{"compound": "Co3Fe(11-20) slab", "space_group": "P-6m2", "system": "3.7 Å film", "method": "PBEsol", "remark": "doubtful", "degree of spin polarisation around E_F [%]": -73.33}
{"compound": "MoWSi4(110) slab", "space_group": "P4/mmm", "system": "4.6 Å film", "method": "PBE", "average DOS within approximately ±0.2 eV of the Fermi level [states/eV per atom]": 0.713}
{"compound": "CuYAs2", "space_group": "P4/nmm", "system": "neutral interstitial As, 32-atom cell", "method": "PBEsol", "average DOS within approximately ±0.4 eV of the Fermi level [states/eV per atom]": 0.296}
{"compound": "ε-Ti2N(001) slab", "system": "4.6 Å film", "method": "PBEsol", "vacuum work function [eV]": 3.00}